am-SiO2 with a surface F concentration of 4.1 at./nm², surface Si atom (bonded to 4 O, and to N of the adsorbate; 3.0 Å below the adsorbate-free surface's top heavy atom) beside intact adsorbed imidazole, adsorbed at a surface density of 0.69 × 10¹⁴ per cm²
functional: HSE06 ΔSCF on r2SCAN+rVV10 geometries
remark: its lab check passed, but had no case like this; one small patch, and a learned potential made the glass; the surface is metastable, as it has a lower form
core-level Si 2p3/2 binding energy (from the vacuum level of the adsorbate-free surface, calibrated to one measured line): 109.28 eV
core-level Si 2p3/2 binding-energy shift (relative to the substrate's own line): -0.29 eV

bare Si(100), with buckled dimers (p(2×2)), surface Si atom (bonded to 3 Si, and to Br of the adsorbate; 0.3 Å below the adsorbate-free surface's top heavy atom) beside reacted SiBr4 (split into Br3Si (on Si) and Br (on Si)), coverage 0.85 per nm²
functional: PBEsol ΔSCF on r2SCAN+rVV10 geometries
remark: its lab check passed, but had no case like this; other products may be lower
core-level Si 2p3/2 binding energy (from the vacuum level of the adsorbate-free surface, calibrated to one measured line): 105.06 eV
core-level Si 2p3/2 binding-energy shift (relative to the substrate's own line): 0.71 eV